Computed values

Formula & Symmetry & Case & Theory & Computed band-gap energy [eV] & experiment \\
\hline
monoclinic hafnium oxide & P2$_1$/c, #14 & (0 1 0) surface plane, 10.3 Å film & DFT-LDA & 2.20 & bulk HfO2 (monoclinic, P21/c): band gap 5.8 eV \\